InBiSb2Se2Te4 (Pm, monoclinic) was studied in r2SCAN+D3(BJ), where its average distance from the Bi site to its 5 nearest neighbors equals 3.000 Å.